crystal & space group & functional & result \\
\hline
Na4SnO3 & Cc & PBE & calculated density 2.94 g/cm3; decomposition energy ΔE$_d$ (compound minus competing phases) 43 meV per atom; E$_{coh}$ 3.45 eV atom⁻¹ \\
LaGdN$_2$ & R$\bar{3}$m, no. 166 & r2SCAN & modulus of elasticity in shear 88 GPa; E 220 GPa \\